We ran RPBE on Mo segregated at the Σ9 (221)[1-10] symmetric tilt grain boundary in fcc Ir (one solute atom per 0.89 nm²) (remark: the same calculation in r2SCAN missed its lab check) and found that its segregation energy from a substitutional site in bulk Ir (negative if bound) (most stable site) is -0.18 eV.

When sulfur at the coincidence-lattice interface of iridium (111) with the tantalum-terminated (0001) face of WC-type TaN (one solute atom per 1.02 nm², matched at 16:13 surface cells, rotated by 13.9°, TaN strained by 2.7% and 2.7%) is calculated with DFT-PBEsol (remark: not checked against measurements; an idealized interface, with no sites tried inside the TaN), the segregation energy from a substitutional site in bulk Ir (negative if bound) (most stable site) is -1.23 eV.